Calculations on La2Au4ZnGa3 [P-4m2, tetragonal] with r2SCAN yield a magnitude of CQ(Zn) of 0.842 MHz and a highest NQR transition frequency for Zn of 0.253 MHz.
With r2SCAN, we obtain for ScMgAg [P-62m, hexagonal] a magnitude of CQ(Mg) of 1.76 MHz and a highest NQR transition frequency for Mg of 0.524 MHz.
Calculations on C12H10O2S2 [P2_1/c, monoclinic] with r²SCAN+rVV10 yield a magnitude of CQ(S) of 25.7 MHz and a highest NQR transition frequency for S of 13.1 MHz.
With r²SCAN+rVV10, we obtain for Ca4Rh2CuZn [P-6m2] a magnitude of CQ(Zn) of 22.7 MHz and a highest NQR transition frequency for Zn of 6.80 MHz.